DFT results

MS2 gives half-Heusler GePdTi a mean electron effective mass of 1.02 m_e.